tetragonal Ta₂Mo (P4/mmm, No. 123) was studied in r2SCAN meta-GGA, where its hyperbolic spectral bandwidth Δ(ħω) equals 0.00 eV and its average imaginary part of the interband relative permittivity (800–2500 nm) equals 38.
Within r2SCAN meta-GGA, CaY2Ag3 (P4/mmm) is found to have a hyperbolic spectral bandwidth Δ(ħω) of 0.00 eV and an average imaginary part of the interband relative permittivity (800–2500 nm) of 25.
Sr6P2ON (C2/m) was studied in r2SCAN+rVV10, where its hyperbolic spectral bandwidth Δ(ħω) equals 0.00 eV and its average imaginary part of the interband relative permittivity (800–2500 nm) equals 3.5.
orthorhombic Sc₆MgCu₅ (Cmmm, No. 65) was studied in r2SCAN meta-GGA, where its hyperbolic spectral bandwidth Δ(ħω) equals 0.00 eV and its average imaginary part of the interband relative permittivity (800–2500 nm) equals 26.
Within r2SCAN meta-GGA, tetragonal Sc₅Rh₄Pt (P4/mmm, No. 123) is found to have a hyperbolic spectral bandwidth Δ(ħω) of 0.00 eV and an average imaginary part of the interband relative permittivity (800–2500 nm) of 36.
Y5Mg2Ni2 (Cmce) was studied in r2SCAN meta-GGA, where its hyperbolic spectral bandwidth Δ(ħω) equals 0.00 eV and its average imaginary part of the interband relative permittivity (800–2500 nm) equals 41.
tetragonal LaNi₂Zn₄ (P4₂/mnm, No. 136) was studied in r2SCAN meta-GGA, where its hyperbolic spectral bandwidth Δ(ħω) equals 0.00 eV and its average imaginary part of the interband relative permittivity (800–2500 nm) equals 37.
Within r2SCAN meta-GGA, triclinic Zr₆PtO (P-1, No. 2) is found to have a hyperbolic spectral bandwidth Δ(ħω) of 0.00 eV and an average imaginary part of the interband relative permittivity (800–2500 nm) of 41.
tetragonal Zr₄CuAl (I422, No. 97) was studied in r2SCAN meta-GGA, where its hyperbolic spectral bandwidth Δ(ħω) equals 0.00 eV and its average imaginary part of the interband relative permittivity (800–2500 nm) equals 57.
Within r2SCAN meta-GGA, monoclinic Ca₈Mg₂Au (C2/m, No. 12) is found to have a hyperbolic spectral bandwidth Δ(ħω) of 0.00 eV and an average imaginary part of the interband relative permittivity (800–2500 nm) of 27.
Ta6Mo5Au (Immm) was studied in r2SCAN meta-GGA, where its hyperbolic spectral bandwidth Δ(ħω) equals 0.00 eV and its average imaginary part of the interband relative permittivity (800–2500 nm) equals 58.
tetragonal Sc₂MgPd₄In (P4/mmm, No. 123) was studied in r2SCAN meta-GGA, where its hyperbolic spectral bandwidth Δ(ħω) equals 0.00 eV and its average imaginary part of the interband relative permittivity (800–2500 nm) equals 24.
Within r2SCAN meta-GGA, MgPdZn2Ga (Cmcm) is found to have a hyperbolic spectral bandwidth Δ(ħω) of 0.00 eV and an average imaginary part of the interband relative permittivity (800–2500 nm) of 35.
Within r2SCAN meta-GGA, tetragonal Ni₅GeB₂ (I4/mcm, No. 140) is found to have a hyperbolic spectral bandwidth Δ(ħω) of 0.00 eV and an average imaginary part of the interband relative permittivity (800–2500 nm) of 39.
monoclinic RhZn (C2/m, No. 12) was studied in r2SCAN meta-GGA, where its hyperbolic spectral bandwidth Δ(ħω) equals 0.00 eV and its average imaginary part of the interband relative permittivity (800–2500 nm) equals 39.
tetragonal Y₂AsSe (I4₁/amd, No. 141) was studied in r2SCAN meta-GGA, where its hyperbolic spectral bandwidth Δ(ħω) equals 0.00 eV and its average imaginary part of the interband relative permittivity (800–2500 nm) equals 4.2.
rhombohedral CaNiO₃ (R-3c, No. 167) was studied in r2SCAN+U, where its hyperbolic spectral bandwidth Δ(ħω) equals 0.00 eV and its average imaginary part of the interband relative permittivity (800–2500 nm) equals 19.
orthorhombic Y₂Ag₄Al₃ (Fmmm, No. 69) was studied in r2SCAN meta-GGA, where its hyperbolic spectral bandwidth Δ(ħω) equals 0.00 eV and its average imaginary part of the interband relative permittivity (800–2500 nm) equals 29.
Within r2SCAN meta-GGA, tetragonal Hf₃Rh₂Cu (P4/mmm, No. 123) is found to have a hyperbolic spectral bandwidth Δ(ħω) of 0.00 eV and an average imaginary part of the interband relative permittivity (800–2500 nm) of 43.
Within r2SCAN meta-GGA, orthorhombic Hf₂CuZn₃ (Fmmm, No. 69) is found to have a hyperbolic spectral bandwidth Δ(ħω) of 0.00 eV and an average imaginary part of the interband relative permittivity (800–2500 nm) of 16.
Within r2SCAN meta-GGA, La3Pt2Zn4 (C2/m) is found to have a hyperbolic spectral bandwidth Δ(ħω) of 0.00 eV and an average imaginary part of the interband relative permittivity (800–2500 nm) of 48.
Within r2SCAN meta-GGA, tetragonal ZrNb₂ (I4/mmm, No. 139) is found to have a hyperbolic spectral bandwidth Δ(ħω) of 0.00 eV and an average imaginary part of the interband relative permittivity (800–2500 nm) of 50.
rhombohedral SrAu₆Ge (R-3m, No. 166) was studied in r2SCAN meta-GGA, where its hyperbolic spectral bandwidth Δ(ħω) equals 0.00 eV and its average imaginary part of the interband relative permittivity (800–2500 nm) equals 31.
tetragonal Mg₄Ni (I4/m, No. 87) was studied in r2SCAN meta-GGA, where its hyperbolic spectral bandwidth Δ(ħω) equals 0.00 eV and its average imaginary part of the interband relative permittivity (800–2500 nm) equals 47.